DFT results

* cubic Ir7Sn (Fm-3m), under uniaxial strain of +2.4% in the [110] direction: revTPSS density of states within about 0.2 eV of the Fermi energy 0.802 states/eV per atom, strain energy E_s 11.41 meV/atom, longitudinal stress in uniaxial tension (+) or compression (−) 10.34 GPa
* rhombohedral ordered AlAs0.8Sb0.2 (R-3m): r²SCAN ΔH_f -0.21 eV/atom